Simulation summary

At the DFT (PBE) level, CoTe (space group P6₃/mmc, hexagonal) shows a DOS near EF (about ±0.2 eV) of 0.908 states/eV per atom and a Fermi velocity averaged over the Fermi surface of 3.334 10⁵ m/s.
At the DFT (PBE) level, hcp Re (space group P6₃/mmc, hexagonal) (at 2 GPa) shows a DOS near EF (about ±0.2 eV) of 0.866 states/eV per atom and a Fermi velocity averaged over the Fermi surface of 5.402 10⁵ m/s.
According to MS2, rock-salt ZnS (remark: doubtful) has a DOS near EF (about ±0.2 eV) of 0.053 states/eV per atom.
At the DFT (PBEsol) level, AuIn₂ (space group Fm3̄m, cubic) (+2% uniaxial strain along [110], other dimensions held) shows a DOS near EF (about ±0.2 eV) of 0.351 states/eV per atom, a Fermi velocity averaged over the Fermi surface of 11.32 10⁵ m/s, a free-carrier plasma energy averaged over all directions of 7.277 eV, a product of resistivity and electron mean free path, averaged over directions of 11.46 10⁻¹⁶ Ω m², a total energy per atom referenced to zero strain of 2.792 meV atom⁻¹ and a uniaxial stress σ (positive in tension) of 1.870 GPa.
According to AM05, TiMo₂Al (space group P4/mmm, tetragonal) has a DOS near EF (about ±0.2 eV) of 0.709 states/eV per atom and a Fermi velocity averaged over the Fermi surface of 3.894 10⁵ m/s.
At the DFT (PBEsol) level, LuAuGe (space group P6₃mc, hexagonal) (+4.5% biaxial strain in the (0001) plane) shows a DOS near EF (about ±0.2 eV) of 0.196 states/eV per atom, a free-carrier plasma energy averaged over all directions of 1.996 eV, a ħω_p,ab of 2.220 eV, a free-carrier plasma energy in the c direction of 1.449 eV, a product of resistivity and electron mean free path, averaged over directions of 63.62 10⁻¹⁶ Ω m² and a (ρλ)_ab of 54.05 10⁻¹⁶ Ω m².
At the r2SCAN meta-GGA level, NbSiAs (space group P4/nmm, tetragonal) shows a DOS near EF (about ±0.2 eV) of 0.184 states/eV per atom, a free-carrier plasma energy averaged over all directions of 2.143 eV, a ħω_p,ab of 2.206 eV, a free-carrier plasma energy in the c direction of 2.010 eV, a product of resistivity and electron mean free path, averaged over directions of 50.70 10⁻¹⁶ Ω m² and a (ρλ)_ab of 46.91 10⁻¹⁶ Ω m².
At the r2SCAN meta-GGA level, α-WC (+2% biaxial strain in the (0001) plane) shows a DOS near EF (about ±0.2 eV) of 0.145 states/eV per atom, a free-carrier plasma energy averaged over all directions of 3.142 eV, a ħω_p,ab of 3.334 eV, a free-carrier plasma energy in the c direction of 2.718 eV, a product of resistivity and electron mean free path, averaged over directions of 27.17 10⁻¹⁶ Ω m² and a (ρλ)_ab of 23.94 10⁻¹⁶ Ω m².
According to r²SCAN+SOC, TiGa₂ (space group I4/mmm, tetragonal) (on the lattice of TiAl2) has a DOS near EF (about ±0.2 eV) of 0.431 states/eV per atom and a Fermi velocity averaged over the Fermi surface of 5.014 10⁵ m/s.
According to DFT (PBE), HfWC₂ (space group P3̄m1, trigonal) has a DOS near EF (about ±0.2 eV) of 0.418 states/eV per atom and a Fermi velocity averaged over the Fermi surface of 3.934 10⁵ m/s.
At the DFT (PBEsol) level, W₂IrCu (space group Pmm2, orthorhombic) shows a DOS near EF (about ±0.2 eV) of 0.644 states/eV per atom, a Fermi velocity averaged over the Fermi surface of 4.004 10⁵ m/s, a G_VRH of 121.5 GPa, an E_VRH of 322.1 GPa, a free-carrier plasma energy averaged over all directions of 4.962 eV and a product of resistivity and electron mean free path, averaged over directions of 9.733 10⁻¹⁶ Ω m².
According to DFT (PBE), MoWC2 (space group P-6m2) (on the lattice of TaWC2) has a DOS near EF (about ±0.2 eV) of 0.182 states/eV per atom.